First-principles data

crystal, symmetry, method, theoretical electronic band gap [eV]
magnesium tin selenide MgSn2Se3, "C2/c, #15", CAM-B3LYP, 2.8